First-principles data

Formula	Case	Method	Remark	Result
gas-phase reaction WOF4(py) → WOF4 + pyridine	py: pyridine	CCSD(T)//PBE0-D3(BJ)	-	bond dissociation enthalpy (BDE) at 298 K 119.9 kJ mol⁻¹
gas-phase reaction SiMe3(NC4H8) → SiMe3 + NC4H8	NC4H8: pyrrolidino	PBE0-D3(BJ)	not checked against measurements	bond dissociation enthalpy (BDE) at 298 K 369.0 kJ mol⁻¹; reaction entropy change at 298 K, 1 bar 183 J/(mol K)
the gas-phase reaction ZnMe(nBu) → ZnMe + nBu	-	CCSD(T)//PBE0-D3(BJ)	the same calculation in ωB97M-V missed its lab check	bond dissociation enthalpy (BDE) at 298 K 302.8 kJ mol⁻¹
gas-phase reaction GeH3(OiPr) → GeH3 + OiPr	-	CCSD(T)//PBE0-D3(BJ)	not checked against measurements	bond dissociation enthalpy (BDE) at 298 K 374.2 kJ mol⁻¹
the gas-phase reaction BH3(NCMe) → BH3 + MeCN	NCMe: acetonitrile	PBE0-D3(BJ)	this method missed its lab check	bond dissociation enthalpy (BDE) at 298 K 108.4 kJ mol⁻¹; reaction entropy change at 298 K, 1 bar 134 J/(mol K)
the gas-phase reaction P(tBu)Cl2 → PCl2 + tBu	-	ωB97M(2)//PBE0-D3(BJ)	-	bond dissociation enthalpy (BDE) at 298 K 283.0 kJ mol⁻¹
the gas-phase reaction Rh(thd)(cod) → Rh(cod) + thd	cod: 1,5-cyclooctadiene, thd: 2,2,6,6-tetramethyl-3,5-heptanedionato	PBE0-D3(BJ)	not checked against measurements	bond dissociation enthalpy (BDE) at 298 K 421.3 kJ mol⁻¹; reaction entropy change at 298 K, 1 bar 244 J/(mol K)
gas-phase reaction ZrCp(OMe)3 → ZrCp(OMe)2 + OMe	-	ωB97M-V//PBE0-D3(BJ)	not checked against measurements	bond dissociation enthalpy (BDE) at 298 K 439.5 kJ mol⁻¹; reaction Gibbs energy, ΔrG, at T = 298 K and p = 1 bar 386 kJ mol⁻¹; reaction Gibbs energy, ΔrG, at T = 500 K and p = 1 bar 347 kJ mol⁻¹; reaction Gibbs energy, ΔrG, at T = 700 K and p = 1 bar 308 kJ mol⁻¹
the gas-phase reaction GaH2I → GaHI + H	-	PBE0-D3(BJ)	not checked against measurements	bond dissociation enthalpy (BDE) at 298 K 306.7 kJ mol⁻¹; reaction entropy change at 298 K, 1 bar 121 J/(mol K)
the gas-phase reaction GeCl3(OSiH3) → GeCl3 + OSiH3	-	ωB97M-V//PBE0-D3(BJ)	not checked against measurements	bond dissociation enthalpy (BDE) at 298 K 415.5 kJ mol⁻¹; reaction Gibbs energy, ΔrG, at T = 298 K and p = 1 bar 368 kJ mol⁻¹; reaction Gibbs energy, ΔrG, at T = 500 K and p = 1 bar 334 kJ mol⁻¹; reaction Gibbs energy, ΔrG, at T = 700 K and p = 1 bar 299 kJ mol⁻¹
gas-phase reaction Ta(NMe2)5 → Ta(NMe2)4 + NMe2	-	r2SCAN-D4//PBE0-D3(BJ)	not checked against measurements	bond dissociation enthalpy (BDE) at 298 K 273.4 kJ mol⁻¹
gas-phase reaction BMe2(NHEt) → BMe2 + NHEt	-	CCSD(T)//PBE0-D3(BJ)	not checked against measurements	bond dissociation enthalpy (BDE) at 298 K 546.1 kJ mol⁻¹